Computed values

formula  symmetry  system  theory  remark  result
Mn3Cr3Se8  R-3m  -  r2SCAN + spin-orbit coupling  -  anisotropy constant K 0.50 MJ/m³; magnetocrystalline anisotropy energy 0.16 meV per magnetic atom; magnetocrystalline anisotropy field μ₀H_A 1.4 T; κ (magnetic hardness) 0.91; theoretical limit of the magnetic energy product (BH)_max 153 kJ/m³
koettigite (Zn$_3$(AsO$_4$)$_2$·8H$_2$O)  -  hole-type charge carriers  HSE06 + spin-orbit coupling  The holes are so heavy that they may hop rather than move in bands, which the calculation assumes  maximum S²σ/τ at 300 K 3.7 ×10¹⁰ W/(m K² s); maximum S²σ/τ at 600 K 4.6 ×10¹⁰ W/(m K² s); maximum S²σ/τ at 900 K 5.7 ×10¹⁰ W/(m K² s)
tetragonal IrCo$_3$  No. 139  -  r2SCAN + spin-orbit coupling  -  iridium orbital moment m$_{orb}$ for S ∥ c 0.141 Bohr magnetons; m$_{orb}$(Ir) for M ∥ a 0.146 Bohr magnetons
Ba3InIr2O9  P63/mmc  -  r²SCAN  -  magnitude of the Ir quadrupole coupling constant 634 MHz; max. NQR freq. (Ir) 317 MHz
NaCaIrH6  F-43m  holes  HSE06 + spin-orbit coupling  The holes are so heavy that they may hop rather than move in bands, which the calculation assumes  S (900 K, doping 1e+18 cm⁻³) 916 μV K⁻¹; S (900 K, doping 1e+19 cm⁻³) 717 μV K⁻¹; S (900 K, doping 1e+20 cm⁻³) 519 μV K⁻¹; S (900 K, doping 1e+21 cm⁻³) 320 μV K⁻¹
orthorhombic GaIrV  No. 63  -  r2SCAN + spin-orbit coupling  -  Ir orbital magnetic moment (spin quantization axis along b) 0.017 Bohr magnetons; iridium orbital moment m$_{orb}$ for S ∥ c 0.022 Bohr magnetons
Fe2CoAlC  P4/mmm  -  r2SCAN + spin-orbit coupling  -  anisotropy constant K 0.66 MJ/m³; magnetocrystalline anisotropy energy 0.074 meV per magnetic atom
monoclinic Ga$_2$S$_3$  No. 8  -  r2SCAN + spin-orbit coupling  -  σ/τ in the direction of maximum conductivity at zero doping and T = 900 K 0.00011 ×10¹⁸ per Ω m s; undoped σ/τ along the second-best conducting axis at 900 K 1.4e-05 ×10¹⁸ per Ω m s; electrical conductivity divided by relaxation time (undoped, third-best conducting axis, 900 K) 7e-06 ×10¹⁸ per Ω m s
TiV6Sn6  P6/mmm  -  r²SCAN  -  DOS(E$_F$) (with SOC) 0.41 per eV per atom
pyroxene ZnCaGe$_2$O$_6$  -  hole-type charge carriers  HSE06 + spin-orbit coupling  -  maximum S²σ/τ at 300 K 10 ×10¹⁰ W/(m K² s); maximum S²σ/τ at 600 K 17 ×10¹⁰ W/(m K² s); maximum S²σ/τ at 900 K 18 ×10¹⁰ W/(m K² s)
hexagonal Al$_3$AuPt$_2$Zr$_3$  No. 189  -  r²SCAN  -  Pt-site V$_{zz}$ 0.72 ×10²¹ V/m²; Pt-site field-gradient asymmetry parameter 0.00
orthorhombic Ta$_3$LaO$_9$  No. 62  W dopant on a Ta site, Wyck. 4a, frac. coords. 0 0 0, most defect-favoring growth limit  r2SCAN with HSE06 band edges  further charges may be stable  formation energy ΔE$_f$ with the Fermi level at the center of the bandgap -0.67 eV
LaPd2In  P63/mmc  neutral In vacancy, In-rich  r²SCAN  -  formation energy before relaxation 2.38 eV
rhombohedral Sn$_2$AuAg  No. 160  -  r²SCAN  -  Au-site V$_{zz}$ 6.66 ×10²¹ V/m²; Au-site field-gradient asymmetry parameter 0.00; magnitude of the Au quadrupole coupling constant 88.1 MHz; max. NQR freq. (Au) 44.1 MHz
rhombohedral IrRbTe$_2$  No. 166  -  r2SCAN+rVV10  -  Ir-site V$_{zz}$ 10.2 ×10²¹ V/m²; Ir-site field-gradient asymmetry parameter 0.00
amorphous Sr0.7Al0.3O0.84N0.21 on 4H-SiC  -  -  r2SCAN with hybrid band edges  a learned potential made the glass; this method failed a lab check: barrier for electrons  ΔE$_c$ (Sr$_{0.7}$Al$_{0.3}$O$_{0.84}$N$_{0.21}$ relative to 4H-SiC) -0.354 eV